DFT results

monoclinic lithium manganese sulfate by r2SCAN+U -> rms atomic displacement of lithium per Cartesian direction at 298 K 0.127 Å, rms atomic displacement of manganese per Cartesian direction at 298 K 0.096 Å, rms atomic displacement of sulfur per Cartesian direction at 298 K 0.087 Å, rms atomic displacement of oxygen per Cartesian direction at 298 K 0.115 Å
LaOI (space group P4/nmm) by r2SCAN+rVV10 -> rms atomic displacement of lanthanum per Cartesian direction at 298 K 0.085 Å, rms atomic displacement of oxygen per Cartesian direction at 298 K 0.094 Å, rms atomic displacement of iodine per Cartesian direction at 298 K 0.113 Å
IrK$_4$O$_4$ (space group C2/m, No. 12) by r2SCAN -> rms atomic displacement of potassium per Cartesian direction at 298 K 0.131 Å, rms atomic displacement of iridium per Cartesian direction at 298 K 0.091 Å, rms atomic displacement of oxygen per Cartesian direction at 298 K 0.132 Å
caesium silver indium chloride double perovskite (space group Fm$\bar{3}$m, No. 225) by r2SCAN+rVV10 -> rms atomic displacement of cesium per Cartesian direction at 298 K 0.157 Å, rms atomic displacement of silver per Cartesian direction at 298 K 0.130 Å, rms atomic displacement of indium per Cartesian direction at 298 K 0.108 Å, rms atomic displacement of chlorine per Cartesian direction at 298 K 0.161 Å
TaRhO$_4$ (space group I4$_1$md, No. 109) by r2SCAN -> rms atomic displacement of rhodium per Cartesian direction at 298 K 0.050 Å, rms atomic displacement of tantalum per Cartesian direction at 298 K 0.059 Å, rms atomic displacement of oxygen per Cartesian direction at 298 K 0.071 Å
Co$_2$N (dicobalt nitride) (space group Pnnm, No. 58) by r2SCAN -> rms atomic displacement of cobalt per Cartesian direction at 298 K 0.075 Å, rms atomic displacement of nitrogen per Cartesian direction at 298 K 0.072 Å
fluorite thorium(IV) oxide by r2SCAN -> rms atomic displacement of thorium per Cartesian direction at 298 K 0.054 Å, rms atomic displacement of oxygen per Cartesian direction at 298 K 0.074 Å
ZrY$_2$S$_5$ (space group Pnma, No. 62) by r2SCAN -> rms atomic displacement of yttrium per Cartesian direction at 298 K 0.082 Å, rms atomic displacement of zirconium per Cartesian direction at 298 K 0.073 Å, rms atomic displacement of sulfur per Cartesian direction at 298 K 0.082 Å
AlSnO3 (space group P-31m) by r2SCAN -> rms atomic displacement of aluminum per Cartesian direction at 298 K 0.068 Å, rms atomic displacement of tin per Cartesian direction at 298 K 0.066 Å, rms atomic displacement of oxygen per Cartesian direction at 298 K 0.079 Å
RuRhSrO$_6$ (space group P312, No. 149) by r2SCAN -> rms atomic displacement of strontium per Cartesian direction at 298 K 0.095 Å, rms atomic displacement of rhodium per Cartesian direction at 298 K 0.073 Å, rms atomic displacement of ruthenium per Cartesian direction at 298 K 0.074 Å, rms atomic displacement of oxygen per Cartesian direction at 298 K 0.097 Å
Np$_2$Se$_5$ (space group P4$_2$/nmc, No. 137) by r2SCAN -> rms atomic displacement of neptunium per Cartesian direction at 298 K 0.090 Å, rms atomic displacement of selenium per Cartesian direction at 298 K 0.094 Å
Cu$_2$AgPS$_4$ (space group I$\bar{4}$2m, No. 121) by r2SCAN -> rms atomic displacement of silver per Cartesian direction at 298 K 0.158 Å, rms atomic displacement of copper per Cartesian direction at 298 K 0.133 Å, rms atomic displacement of phosphorus per Cartesian direction at 298 K 0.084 Å, rms atomic displacement of sulfur per Cartesian direction at 298 K 0.103 Å